According to r2SCAN ΔSCF on r2SCAN+rVV10 geometries, a surface Al atom (bonded to 5 O; 1.5 Å below the adsorbate-free surface's top heavy atom) beside reacted SiI4 (split into I3Si (on Al and O) and I (on Al)) on clean α-Al₂O₃(0001) surface (at a coverage of 0.73/nm²) (remark: its lab check passed, but had no case like this; its calibration, in a metal, may not carry over; other products may be lower) has a core-level Al 2p3/2 binding energy (from the vacuum level of the adsorbate-free surface, calibrated to one measured line) of 79.06 eV.
According to LAK + Boltzmann transport with a constant mean free path, Ti3Pd5 in P4/mmm (r2SCAN structure) (remark: the same calculation in r2SCAN missed its lab check; the lattice has imaginary phonons at 295 K in one or more functionals; the mean Hall coefficient's sign depends on the scattering that is assumed; so anisotropic that a polycrystal's value can lie far from the mean) has an ordinary weak-field Hall coefficient at 295 K (negative if electron-like) (field along a) of -0.277 ×10⁻¹⁰ m³/C, an ordinary weak-field Hall coefficient at 295 K (negative if electron-like) (field along c) of 1.06 ×10⁻¹⁰ m³/C and an ordinary weak-field Hall coefficient at 295 K (negative if electron-like) (averaged over directions) of 0.169 ×10⁻¹⁰ m³/C.
At the DFT-r2SCAN level, Ru(0001) under a methylated silica monolayer that faces it with 4 metal-bound oxygens per Si8O12 cell (model low-k film) (remark: not checked against measurements; an idealized interface) shows an energy gained as the hydroxylated monolayer bonds to the metal and releases H2 (positive if favorable) of 0.328 J/m².
According to DFT-r2SCAN, the gallium–sulfur complex (GaSi–SO) in quartz (SiO₂) in #154 (defect charge of +1) (remark: such values missed their lab check) has an initial-state O 1s binding-energy shift from the perfect crystal (one atom 1.9 Å from the defect's centre) of 2.43 eV, an initial-state O 1s binding-energy shift from the perfect crystal (one atom 2.2 Å from the defect's centre, the lower in value of 2 sorts there) of 0.33 eV, an initial-state O 1s binding-energy shift from the perfect crystal (one atom 2.2 Å from the defect's centre, the higher in value of 2 sorts there) of 0.44 eV, an initial-state Si 2p binding-energy shift from the perfect crystal (one atom 2.8 Å from the defect's centre) of 1.67 eV, an initial-state O 1s binding-energy shift from the perfect crystal (one atom 3.0 Å from the defect's centre) of 2.60 eV and an initial-state O 1s binding-energy shift from the perfect crystal (one atom 3.1 Å from the defect's centre) of 1.79 eV.